When V_Ta-V_Si divacancy in ditantalum silicide (#140) is calculated with DFT-PBEsol (remark: the same calculation in r2SCAN missed its lab check on diffusion in compounds), the effective energy of formation of the defect at 300 °C, stoichiometric crystal is 5.21 eV. When substitutional Si on the Rh sublattice paired with a single Rh vacancy in rhodium silicide (#62) is calculated with DFT-PBEsol (remark: the same calculation in r2SCAN missed its lab check on diffusion in compounds), the effective energy of formation of the defect at 300 °C, stoichiometric crystal is 4.75 eV. When atomic V adsorbed on the Si-terminated surface of (10-11)-oriented C40 VSi₂ (topmost atoms moved to the most favorable positions found, as-cut periodicity retained) is calculated with RPBE (remark: not checked against measurements; its lowest form is V on Si's site plus Si adatom; uses lower magnetic states in which it wasn't relaxed; this form of the face wouldn't be stable in equilibrium), the ΔE_f^eff vs. stoichiometric bulk at 300 °C is 1.05 eV. When a Si self-interstitial in titanium disilicide (#70) (a < b < c axis setting) is calculated with DFT-PBEsol (remark: not checked against measurements), the effective energy of formation of the defect at 300 °C, stoichiometric crystal is 2.48 eV. When an Au self-interstitial in purple gold (#225) is calculated with DFT-PBEsol (remark: not checked against measurements), the effective energy of formation of the defect at 300 °C, stoichiometric crystal is 1.25 eV. We ran DFT-r2SCAN on a vacant Ti site on the Si/Ti-terminated (001) facet of TiSi (structure type FeB) (unreconstructed surface, lowest-energy termination) (remark: not checked against measurements; may include the magnetism of the slab's underside; uses lower magnetic states in which it wasn't relaxed; this ideal face wouldn't be stable in equilibrium) and found that its ΔE_f^eff vs. stoichiometric bulk at 300 °C is 0.87 eV. We ran RPBE on substitutional Al on the Os sublattice paired with a single Os vacancy in Os₂Al₃ (#139) (remark: the same calculation in r2SCAN missed its lab check on diffusion in compounds; uses lower magnetic states in which it wasn't relaxed) and found that its effective energy of formation of the defect at 300 °C, stoichiometric crystal is 2.61 eV. We ran DFT-PBEsol on substitutional Ti on the Si sublattice paired with a single Si vacancy in pentatitanium trisilicide (#193) (remark: the same calculation in r2SCAN missed its lab check on diffusion in compounds) and found that its effective energy of formation of the defect at 300 °C, stoichiometric crystal is 3.30 eV. We ran DFT-r2SCAN on an Al self-interstitial in Al₂Lu (#227) (remark: not checked against measurements) and found that its effective energy of formation of the defect at 300 °C, stoichiometric crystal is 4.12 eV. When the Ru adatom on the Ru/Si-terminated (110) surface of CsCl-type RuSi (ideal, unreconstructed surface) is calculated with RPBE (remark: not checked against measurements; its lowest form is Ru on Si's site plus Si adatom; uses lower magnetic states in which it wasn't relaxed), the ΔE_f^eff vs. stoichiometric bulk at 300 °C is 2.75 eV. We ran DFT-PBEsol on the Hf atom adsorbed on Hf–Si-terminated C49-HfSi₂(001) (ideal, unreconstructed surface) (remark: not checked against measurements; its lowest form is Hf on Si's site plus Si adatom; uses lower magnetic states in which it wasn't relaxed; this ideal face wouldn't be stable in equilibrium) and found that its ΔE_f^eff vs. stoichiometric bulk at 300 °C is 2.18 eV. We ran DFT-PBEsol on a Mo monovacancy in pentamolybdenum trisilicide (#140) (remark: the same calculation in r2SCAN missed its lab check on diffusion in compounds) and found that its effective energy of formation of the defect at 300 °C, stoichiometric crystal is 1.16 eV. When a vacant Al site on the (101) surface of tetragonal D0_22 Al₃Ta with Al termination (unreconstructed surface, lowest-energy termination) is calculated with RPBE (remark: not checked against measurements; this ideal face wouldn't be stable in equilibrium), the ΔE_f^eff vs. stoichiometric bulk at 300 °C is 0.28 eV. We ran DFT-r2SCAN on an isolated Al adatom on C15-type Al₂Sc(111) with Al termination (unreconstructed surface, lowest-energy termination) (remark: not checked against measurements; uses lower magnetic states in which it wasn't relaxed) and found that its ΔE_f^eff vs. stoichiometric bulk at 300 °C is 0.83 eV. When the Si vacancy on Si/W-terminated W5Si3-type W5Si3(101) (ideal, unreconstructed surface) is calculated with RPBE (remark: not checked against measurements; its lowest form is W vacancy plus W on Si's site; uses lower magnetic states in which it wasn't relaxed; another, rearranged cut of this plane is lower; this ideal face wouldn't be stable in equilibrium), the ΔE_f^eff vs. stoichiometric bulk at 300 °C is 1.80 eV. We ran DFT-PBEsol on substitutional Nb on the Si sublattice paired with a single Si vacancy in niobium disilicide (#180) (remark: the same calculation in r2SCAN missed its lab check on diffusion in compounds) and found that its effective energy of formation of the defect at 300 °C, stoichiometric crystal is 4.35 eV. We ran RPBE on the Si adatom on Ru/Si-terminated Pnma Ru2Si(100) (ideal cut, lowest-energy termination) (remark: not checked against measurements; this ideal face wouldn't be stable in equilibrium) and found that its ΔE_f^eff vs. stoichiometric bulk at 300 °C is -0.33 eV. When the Co adatom on Si-terminated fluorite CoSi2(111) (unreconstructed surface, lowest-energy termination) is calculated with RPBE (remark: not checked against measurements; a lower form of the defect may exist; this ideal face wouldn't be stable in equilibrium), the ΔE_f^eff vs. stoichiometric bulk at 300 °C is 0.74 eV. When a Pd self-interstitial in PdAl (#198) is calculated with RPBE (remark: not checked against measurements), the effective energy of formation of the defect at 300 °C, stoichiometric crystal is 3.10 eV. When the Ca adatom on the Ca/Si-terminated (001) surface of CrB-type CaSi (ideal, unreconstructed surface) is calculated with DFT-r2SCAN (remark: not checked against measurements; uses lower magnetic states in which it wasn't relaxed; this ideal face wouldn't be stable in equilibrium), the ΔE_f^eff vs. stoichiometric bulk at 300 °C is 0.47 eV. When a single Au adatom on the Al-terminated P21/m AuAl(001) surface (most stable ideal bulk termination, β = 92° cell setting) is calculated with DFT-r2SCAN (remark: not checked against measurements; its lowest form is Al vacancy plus Al adatom plus Au adatom; this ideal face wouldn't be stable in equilibrium), the ΔE_f^eff vs. stoichiometric bulk at 300 °C is 0.33 eV. When an Al monovacancy in Pd₂Al₃ (#164) is calculated with DFT-r2SCAN (remark: this method missed its lab check on diffusion in compounds), the effective energy of formation of the defect at 300 °C, stoichiometric crystal is 1.98 eV. We ran DFT-r2SCAN on interstitial Pd in Pd2Si (P-62m) (remark: not checked against measurements; the crystal distorts easily, so it may depend on the cell) and found that its effective energy of formation of the defect at 300 °C, stoichiometric crystal is 0.77 eV. We ran DFT-PBEsol on the Zr vacancy on Al/Zr-terminated CrB-type ZrAl(111) (ideal cut, lowest-energy termination) (remark: not checked against measurements; its lowest form is Al vacancy plus Al on Zr's site) and found that its ΔE_f^eff vs. stoichiometric bulk at 300 °C is 0.77 eV.